Within r2SCAN, Nb2Ni3Pt3 (space group R32) is found to have a Nb 4d PDOS per atom integrated over occupied states of 4.2, a normalized first moment of the occupied Nb 4d projected density of states about E_F of -3.03 eV, a Ni 3d PDOS per atom integrated over occupied states of 8.8, a normalized first moment of the occupied Ni 3d projected density of states about E_F of -1.87 eV, a Pt 5d PDOS per atom integrated over occupied states of 8.9 and a normalized first moment of the occupied Pt 5d projected density of states about E_F of -3.88 eV. Ca₃Ni₂Zn₉ (space group Immm) was studied in r2SCAN, where its theoretical band gap equals 0.00 eV.